ordered Sr0.75Ca0.25Se in Cmmm, #65 | r²SCAN+rVV10 | bulk over shear modulus 1.51 | longitudinal sound speed 4.55 km/s | transverse sound speed 2.70 km/s | mean sound speed 2.99 km/s | Debye temperature 289 K | minimum lattice thermal conductivity 0.58 W/(m K)
CoGa2Al in Cmcm | DFT-r2SCAN | unscreened plasma energy of free electrons 3.57 eV | least unscreened plasma energy over polarisations 3.48 eV | lowest plasmon 16.45 eV | sunlight absorbed by an opaque piece 45 % | daylight through a 10 nm film 15 % | width of hyperbolic range 0.00 eV
K2Zr(BO3)2 in R-3m, #166 | DFT-r2SCAN | electron density of states mass 1.2 m_e | effective density of conduction states at 300 K 3.2e+19 per cm³ | distance to the next conduction band 0.70 eV | hole mass 1.8 m_e | hole density of states mass 2.8 m_e | effective density of valence states at 300 K 1.2e+20 per cm³
ordered TiFeRhIn0.5Al0.5 in P-4m2, #115 | DFT-r2SCAN | largest spin moment within a sphere 2.50 μB | mean spin splitting in the top 1 eV of filled states 0.111 eV | mean spin splitting in the bottom 1 eV of empty states 0.11 eV | largest spin polarisation of a current 29 %
LiAgMnI4 in I-4, #82 | r²SCAN+U+rVV10 | volume 35.5 Å³ per atom
AlSiPS in P3m1, #156 | r²SCAN+rVV10 | volume 21.4 Å³ per atom
ordered K0.5Li0.5NH2SO3 in P21, #4 | DFT-r2SCAN | hole mass (at 20° from a) 11 m_e | hole mass (along b) 16 m_e | hole mass (at 20° from the normal to the ab plane) 26 m_e
Eu5Pd2 in C2/c, #15 | DFT-r2SCAN | field gradient Vzz (Pd) 3.88 ×10²¹ V/m² | field gradient's asymmetry (Pd) 0.57 | quadrupole coupling size (Pd) 61.9 MHz | highest NQR line (Pd) 17.6 MHz
Y10In3Bi3 in P-62m | DFT-r2SCAN | elastic constant (C11) 130 GPa | elastic constant (C12) 43.8 GPa | elastic constant (C13) 27.1 GPa | elastic constant (C33) 101 GPa | elastic constant (C44) 39.5 GPa
Ba2SnS3F2 in Pnma, #62 | DFT-HSE06 | calculated least direct gap 3.46 eV | calculated band gap with spin-orbit coupling 3.42 eV | calculated least direct gap with spin-orbit coupling 3.42 eV; vs experiment: Ba2SnS3F2 (orthorhombic): band gap = 3.21 eV (powder)
Rh2Ga in P63/mmc | DFT-r2SCAN | interband ε2 (0.5 eV) 55 | interband ε2 (0.75 eV) 44 | interband ε2 (1 eV) 42 | interband ε2 (1.25 eV) 39 | interband ε2 (1.5 eV) 28 | interband ε2 (2 eV) 30
Zn4Si2O7(OH)2 in Cm, #8 | DFT-r2SCAN | electrons per atom (filled shells, O 2p) 5.3 | band centre from the valence band top (filled shells, O 2p) -2.80 eV